Simulation summary

PET-OMat-S (machine-learned potential) gives rhombohedral Ba2SrRe2O8 (R-3m) (remark: not the ground state) a maximum phonon frequency at Γ (simulation cell) of 811.4 cm^-1.
DFT (r2SCAN) gives trigonal BaMgCu2P2 (P-3m1) (-1% biaxial strain parallel to (11-20)) a D(E) averaged from about 0.2 eV below to about 0.2 eV above E_F of 0.076 states/eV per atom, an energy relative to the unstrained structure of 1.891 meV/atom and a half-trace of the in-plane stress tensor (compression negative) of -1.660 GPa.
MN12-SX predicts that orthorhombic disodium diselenide (Cmce) has a calculated energy band gap of 2.1 eV.
PET-MAD-S 1.6 (machine-learned potential) predicts that tetragonal Sr3BN3 (P4/mmm) has an E_f of -1.2 eV atom⁻¹.
hybrid DFT (HSE06) gives orthorhombic ordered Ta1.5Nb2.5Au (Amm2) (at p = 4 GPa) a calculated energy band gap of 0.0 eV.
SevenNet-0 (machine-learned potential) predicts that orthorhombic ordered Ta0.75Nb0.25N (Pmm2) has a compression modulus of 332 GPa.
hybrid DFT (HSE06) gives Ag2CdI4 (P-42m) a length of lattice vector a of 6.600 Å, a unit-cell parameter c of 6.364 Å, a ρ_calc of 5.006 g/cm^3 and a nearest-neighbor distance averaged over all atoms of 2.834 Å.
DFT-PBEsol predicts that triclinic Zn5CdS2Se4 (P1) has an electron band mass of 0.11 mₑ.
DFT-PBEsol predicts that tetragonal CsLiCdSe2 (I-4m2) (remark: without LO-TO splitting) has a highest-frequency Γ mode without LO–TO splitting of 303 cm^-1.
DFT (r2SCAN) gives HP3-silicon(IV) sulfide (strained +3.38% in shear between [110] and [001]) a nearest-neighbor distance averaged over all atoms of 2.135 Å, a shortest S–neighbor distance in the first coordination shell of 2.132 Å and a longest S–neighbour distance in the first coordination sphere of 2.143 Å.
TASK predicts that Zn3SSe2 (I-4m2) (+0.8% biaxial strain in the (001) plane) has a calculated energy band gap of 3.1 eV.
DFT-PBEsol predicts that tetragonal ordered Sc0.75Al0.25N (I4/mmm) (-1% biaxial strain parallel to (001)) has a cell volume per atom of 10 A^3/atom.
SCAN+rVV10 gives orthorhombic Pb2MgSnS4 (Pmm2) (remark: doubtful: it includes the strain energy of another functional's geometry) an E_f of -0.8 eV atom⁻¹.
DFT (r2SCAN) predicts that tetragonal Cs2K2OAt2 (I4/mmm) has an E_f of -1.6 eV atom⁻¹.
vdW-DF predicts that orthorhombic Mo2PtNi (Pmmm) has a calculated energy band gap of 0.0 eV.
DFT (r2SCAN) gives InAl4N2P3 (R3m) a lowest optical-branch frequency at the BZ center (negative for an imaginary mode) of 60.78 cm^-1.